Formula & Space group & Case & Method & Remark & Result & expt. \\
\hline
Al2Ga2Zn5Ni8Zr & Amm2 & - & r2SCAN & - & formation energy -0.4 eV/atom & - \\
Ta3Ru8Al3Sn2 & Pm-3m & - & r2SCAN & - & B0 247 GPa & - \\
Ta5Se2 & I4/mmm & - & r²SCAN+rVV10 & - & energy cost of exfoliation per unit area (ΔE_exf) 33.8 meV/Å²; exfoliation energy without dispersion correction 8 meV/Å² & - \\
SnAu4Pd5(010) surface & Cmmm & - & PBEsol & - & workfunction 5.4 eV & - \\
ZrBaGe3O9 & P-6c2 & - & r2SCAN & - & ε∞ (r2SCAN) 3.11 & - \\
cubic spinel V2CoO4 & - & - & r2SCAN & - & formation energy -2.3 eV/atom & - \\
RuFeTiSi & F-43m & - & HSE06 & - & calculated minimum direct energy gap 1.77 eV; bandgap calculated with spin–orbit coupling (SOC) 1.36 eV & - \\
Zr12LuC8O8 & R-3m & - & r2SCAN & - & total magnetic moment per atom 0.0 μB/atom & - \\
Ca10Al3Ti4Ta3Si10O50 & P-1 & - & r2SCAN & - & formation energy -3.3 eV/atom & - \\
WSi2 & C2/m & - & r2SCAN & - & D_calc 9.38 g/cm3; formation energy ΔEcp relative to the most competing phases 111 meV atom⁻¹; atomization energy per atom 5.97 eV/atom; Fermi-level density of states 0.15 per eV per atom & WSi2 (C11b, I4/mmm): density = 9870 kg/m³ \\
Cd9Te7Se2 & Cmc21 & point defect Ag_i & r²SCAN+rVV10 & may include the filling of a band & binding energy of an extra silver atom to the host lattice -1.71 eV & - \\
KCo2P2 & I4/mmm & - & r2SCAN & - & total magnetic moment per atom 0.0 μB/atom & - \\
D03 CoFe3 & - & - & r2SCAN & - & D_calc 8.22 g/cm3; formation energy ΔEcp relative to the most competing phases 17 meV atom⁻¹; atomization energy per atom 4.79 eV/atom; Fermi-level density of states 0.32 per eV per atom & - \\
Al3Ru2Ni & Pmma & - & r2SCAN & - & signed spin polarisation of the current (majority +, minority −) 0.00 %; smallest principal plasma frequency 3.80 eV; largest principal plasma frequency 5.03 eV; resistivity–mean free path product 16.2 10⁻¹⁶ Ω m²; ρ0λ along the optimal transport axis 12.4 10⁻¹⁶ Ω m²; ρλ along the worst axis 20.5 10⁻¹⁶ Ω m² & - \\
Pd3CeS4(211) surface & Pm-3n & - & RPBE & - & adsorption energy of atomic oxygen at the GGA-RPBE level 0.78 eV; ΔE_CO* (RPBE) -0.95 eV; energy of adsorption of O minus that of CO using the Hammer–Hansen–Nørskov revised PBE (RPBE) functional 1.73 eV & - \\
Hf3ScC4 & Pm-3m & dilute O impurity & r2SCAN & - & ΔH_sol(O on C site) -6.45 eV; heat of solution of oxygen on the carbon sublattice at the solubility limit 0.04 eV; volume change per O atom substituting for C -1.6 Å3 & - \\
W4Y5LaSb2O24 & P2 & - & HSE06 & - & calculated minimum direct energy gap 2.83 eV & - \\
Ni9Co2 & Cmcm & - & r2SCAN & - & total magnetic moment per atom 0.9 μB/atom & - \\
ordered Na0.5Li0.5VMoO6 & C2/m & - & r²SCAN+rVV10 & - & average volume per atom 12 Å^3/atom & - \\
InMg2N & Cmcm & neutral point defect V_In, In-rich growth conditions & r2SCAN & - & defect formation energy 0.4 eV & - \\
Ga2Mg2BaN4 & P4/m & - & r2SCAN & - & average volume per atom 13 Å^3/atom & - \\
NaCaBiMoO6 & P21 & - & r2SCAN & - & average volume per atom 16 Å^3/atom & - \\
Ga5Y17EuSiO36(11-1) surface & Cm & - & r2SCAN & - & surface energy 1.1 J m⁻² & - \\
Sn2SrLi2Te4 & R-3m & - & r2SCAN & - & average volume per atom 31 Å^3/atom & - \\